compound, symmetry, system, theory, remark, result
Ti₂K₂O₅, C2/m, "N dopant on an O site (next to 1 Ti), 1 in 20", SevenNet-l3i5 (machine-learned potential), -, substitutional energy 4.93 eV
GaIn₆AsP₂Sb₄, Cm, -, PBEsol, -, V/N 29.9 A^3/atom
Ti3MoGa2, P4/mmm, -, PBEsol, -, enthalpy of formation -0.43 eV atom⁻¹
Rh₂Si, Pnma, "(1 0 0) slab, 10.7 Å film", HSE06, -, WF 4.39 eV
Pt₂Co, I4₁/amd, "(1 1 0) slab, 5.4 Å film", PBEsol, -, surface energy σ 2.40 J m-2
RbLiBr2, Immm, "(001) surface, 7.7 Å film", optB88-vdW, -, conduction band minimum below the vacuum level 2.70 eV
Al₇P₆Sb, R3, "Ge dopant on a P site (site 2 of 2), 1 in 24", HSE06, -, calculated largest energy gap near the Fermi level 1.479 eV; calculated energy separation between the highest filled and lowest empty states 0.000 eV
GaTlK₂F₆, R3̄, "O dopant on a F site, 1 in 18", PBEsol, -, calculated largest energy gap near the Fermi level 3.018 eV; calculated energy separation between the highest filled and lowest empty states 0.103 eV
Al₂Ga₅PAs₆, I4̄m2, "Te dopant on an As site (site 2 of 3), 1 in 12", PBEsol+D3, doubtful: it includes the strain energy of another functional's geometry, substitutional energy 1.01 eV
HfY₂MgO₆, P2₁/c, "N dopant on an O site (site 3 of 3), 1 in 24", r2SCAN, -, total spin moment ms of the cell 1 μ_B; largest local magnetic moment (spin contribution) 0.707 μ_B
Fe₂PrSi₂, I4/mmm, -, PBEsol+SOC, "doubtful: the run may have ended in a false, metastable or unconverged electronic or spin state", net spin moment 0.01 Bohr magnetons per atom
Zn₇Nb₆, R3̄m, "Ga dopant on a Zn site (6-fold site), 1 in 28", PBEsol, -, substitutional energy -0.57 eV